{"compound": "In2GaAlP4", "space_group": "Pm", "system": "-3% uniaxial strain along [010], other dimensions held", "measured": "unstrained Al0.25Ga0.25In0.5P (alloy, F-43m): band gap = 2.25 eV (disordered alloy, at direct-indirect crossover composition)", "method": "DFT (r2SCAN)", "calculated band gap [eV]": 1.25}
{"compound": "AlAgZr2", "space_group": "No. 25", "method": "hybrid DFT (HSE06)", "remark": "doubtful: it includes the strain energy of another functional's geometry", "formation energy [eV/atom]": -0.22}
{"compound": "Cd2AuHf", "space_group": "No. 216", "method": "hybrid DFT (HSE06)", "bulk modulus [GPa]": 111}
{"compound": "GaMg2PN4", "space_group": "No. 31", "system": "-0.8% biaxial strain parallel to (001)", "method": "r2SCAN+D3(BJ)", "static dielectric constant": 8.3}
{"compound": "AlAu5Mg", "space_group": "No. 123", "method": "DFT (r2SCAN)", "lattice constant a [Å]": 4.224, "lattice constant c [Å]": 6.973, "density [g/cm³]": 13.83, "mean distance to the nearest neighbour [Å]": 2.679}
{"compound": "Ni2Co2Cr", "space_group": "No. 12", "method": "DFT-PBEsol", "remark": "doubtful", "energy of mixing from CrCo4 and CrNi4 in the I4/m structure [meV/atom]": 12.94, "Poisson's ratio (Hill average)": 0.273, "longitudinal speed of sound in a polycrystal [km/s]": 6.682, "transverse speed of sound in a polycrystal [km/s]": 3.733, "elastic Debye temperature [K]": 566.8}
{"compound": "SnCaAgNaS4", "space_group": "No. 82", "method": "DD-r2SCANH+SOC", "calculated smallest direct gap [eV]": 3.435}
{"compound": "HgAg2GeSe2Te2", "space_group": "No. 42", "system": "-1.5% uniaxial strain parallel to [100]", "method": "DFT (LDA)", "volume [Å³/atom]": 27.8}
{"compound": "TiHfSe4", "space_group": "No. 10", "system": "+2% biaxial strain parallel to (100)", "method": "rVV10", "density of states within about 0.2 eV of the Fermi level [states/eV per atom]": 0.247, "energy relative to the unstrained cell [meV/atom]": 6.916, "mean in-plane stress, positive in tension [GPa]": 2.297}
{"compound": "Sb3GaS3Se3", "space_group": "R3", "system": "on the lattice of In3GaS3Se3", "method": "DFT (r2SCAN)", "calculated band gap [eV]": 0.93}
{"compound": "Si7C", "space_group": "No. 38", "method": "SG4", "volume [Å³/atom]": 17.1}
{"compound": "ZnO", "space_group": "F-43m", "system": "-0.8% uniaxial strain along [110]", "method": "r2SCAN+rVV10", "energy relative to the unstrained cell [meV/atom]": 0.269, "uniaxial stress, positive in tension [GPa]": -0.869}
{"compound": "Ag2BeIBr3", "space_group": "No. 8", "method": "DFT-PBEsol", "bulk modulus [GPa]": 19}
{"compound": "Sn3ZrO8", "space_group": "No. 47", "method": "DFT-PBEsol", "shear modulus (Hill average) [GPa]": 89.03, "Young's modulus (Hill average) [GPa]": 231.7, "Poisson's ratio (Hill average)": 0.301, "longitudinal speed of sound in a polycrystal [km/s]": 6.978, "transverse speed of sound in a polycrystal [km/s]": 3.720}
{"compound": "In6AsP2Sb3", "space_group": "No. 12", "method": "BEEF-vdW", "formation energy [eV/atom]": 0.04}
{"compound": "In3Ru", "space_group": "No. 136", "system": "+2% biaxial strain parallel to (110)", "method": "hybrid DFT (HSE06)", "volume [Å³/atom]": 22.9}
{"compound": "Mg2SrS3", "space_group": "P-3m1", "method": "DFT (LDA)", "calculated band gap [eV]": 2.23}
{"compound": "Li2Rb2TeSe", "space_group": "No. 74", "method": "hybrid DFT (HSE06)", "calculated smallest direct gap [eV]": 3.105}
{"compound": "PtAl2", "space_group": "No. 140", "method": "DFT (r2SCAN)", "density of states within about 0.4 eV of the Fermi level [states/eV per atom]": 0.365, "Drude plasma energy (mean over directions) [eV]": 7.193, "Drude plasma energy (in the basal plane) [eV]": 7.747, "Drude plasma energy (along c) [eV]": 5.932, "resistivity times mean free path, ρλ (mean over directions) [10⁻¹⁶ Ω m²]": 9.285, "resistivity times mean free path, ρλ (in the basal plane) [10⁻¹⁶ Ω m²]": 8.231}
{"compound": "Ga2InAlN2As2", "space_group": "No. 6", "system": "+4.5% biaxial strain parallel to (001)", "method": "hybrid DFT (HSE06)", "volume [Å³/atom]": 18.3}
{"compound": "AlInS3", "space_group": "No. 160", "system": "+2.25% biaxial strain parallel to (0001)", "method": "vdW-DF2", "energy relative to the unstrained cell [meV/atom]": 8.395, "mean in-plane stress, positive in tension [GPa]": 2.334}
{"compound": "CuYGe", "space_group": "No. 186", "method": "MACE-MPA-0 (machine-learned potential)", "shear modulus (Hill average) [GPa]": 44.12, "Young's modulus (Hill average) [GPa]": 111.8, "elastic constant C11 [GPa]": 179.0, "elastic constant C12 [GPa]": 54.24, "elastic constant C13 [GPa]": 66.26, "elastic constant C33 [GPa]": 71.35}
{"compound": "ZrSnPtS6", "space_group": "P3m1", "system": "+0.75% shear strain between [11-20] and [1-100]", "method": "PET-MAD-S 1.6+D3(BJ) (machine-learned potential)", "remark": "without LO-TO splitting", "highest zone-center phonon frequency [cm-1]": 370}
{"compound": "InAgCa2", "space_group": "No. 225", "method": "HSE12s", "bulk modulus [GPa]": 35}